r2SCAN meta-GGA gives As5Cd6K3PRb3 (P31m) an energy of mixing ΔE_mix (reference states: RbKCd2P2 and RbKCd2As2, both in space group P-3m1) of 0.769 meV atom⁻¹.